First-principles data

Task: estimate the r2SCAN with semicore states result for a Ga atom (bonded to 4 O at 1.82 to 1.90 Å) (the higher in coupling of 2 such) in reduced-density amorphous InGaZnO4 (ρ = 5.53 g cm⁻³) (pristine, quenched model 7) (remark: such values missed their lab check; a learned potential made the glass).
Answer: gallium-71 quadrupolar coupling C_Q -20.3 MHz